At the ωB97M-V on a saddle from the learned potential OrbMol-v2 level, the gas-phase oxidative addition Ru(tmm)(CO)2 + PH3 → RuH(PH2)(tmm)(CO)2 (tmm: trimethylenemethane) (remark: not checked against measurements; DFT didn't confirm this saddle) shows an electronic energy of the transition state with respect to the separated reactants, triplet pathway of 107.1 kJ/mol.
At the r²SCAN-D4 on a saddle from the learned potential OrbMol-v2 level, the gas-phase ligand exchange Ti(CH3)3Cl + Al(CH3)3 → Ti(CH3)4 + Al(CH3)2Cl (remark: not checked against measurements; DFT didn't confirm this saddle) shows an Eel(TS) − ΣE_el(isolated reactants) for the singlet path of -38.3 kJ/mol.
According to PW6B95-D3(BJ) on a saddle from the learned potential OrbMol-v2, the gas-phase ligand-exchange reaction RuF5 + Al(CH3)2Cl → RuClF4 + Al(CH3)2F (remark: not checked against measurements; DFT didn't confirm this saddle) has a transition-state electronic energy relative to the separated reactants (quartet path, step 2 of 2) of -210.0 kJ/mol.
At the PW6B95-D3(BJ) on a saddle from the learned potential OrbMol-v2 level, the gas-phase ligand exchange Ru(acac)2(CO)2 + AlH3 → RuH(acac)(CO)2 + AlH2(acac) (acac: acetylacetonate) (remark: not checked against measurements; DFT didn't confirm this saddle) shows a transition-state energy without ZPE or thermal corrections vs. the free reactants (singlet route, step 2 of 2) of -186.3 kJ/mol.
According to PBE0-D3(BJ) on a saddle from the learned potential OrbMol-v2, the gas-phase oxidative addition Pt(CH3)2(CO)2 + Cl2 → Pt(CH3)2Cl2(CO)2 (remark: not checked against measurements; DFT didn't confirm this saddle) has an Eel(TS) − ΣE_el(isolated reactants) for the singlet path of 102.8 kJ/mol.
According to r²SCAN-D4 on a saddle from the learned potential OrbMol-v2, the gas-phase protolysis PtF6 + CH3SH → Pt(CH3S)F5 + HF (remark: not checked against measurements; DFT didn't confirm this saddle; strong spin-orbit coupling is left out) has an electronic energy of the step 1 of 2 transition state on the triplet surface relative to separated reactants of -142.6 kJ/mol.
According to r²SCAN-D4 on a saddle from the learned potential OrbMol-v2, the gas-phase insertion CrO2Cl2 + SiCl2 → CrO2(SiCl3)Cl (remark: not checked against measurements; DFT didn't confirm this saddle) has an Eel(TS) − ΣE_el(isolated reactants) for the singlet path of -17.8 kJ/mol.
According to ωB97M-V on a saddle from the learned potential OrbMol-v2, the gas-phase reaction MoO2Br2 + Si(NH2)3 → MoOBr2 + Si(O)(NH2)3 (second reactant: a molecular model of a K centre, which is a threefold Si with an unpaired electron; surface modeled: silicon nitride) (remark: not checked against measurements; DFT didn't confirm this saddle) has a transition-state electronic energy relative to the separated reactants (doublet path, step 2 of 2) of 43.1 kJ/mol.
At the ωB97M-V on a saddle from the learned potential OrbMol-v2 level, the gas-phase ligand-exchange reaction MoBr4 + BCl3 → MoBr3Cl + BBrCl2 (remark: not checked against measurements; DFT didn't confirm this saddle) shows an electronic energy of the step 1 of 2 transition state on the triplet surface relative to separated reactants of 5.4 kJ/mol.
According to ωB97M-V on a saddle from the learned potential OrbMol-v2, the gas-phase ligand-exchange reaction MoH2(O)Cl2 + SiH4 → MoH3(O)Cl + SiH3Cl (remark: not checked against measurements; DFT didn't confirm this saddle) has an Eel(TS) − ΣE_el(isolated reactants) for the singlet path of 76.0 kJ/mol.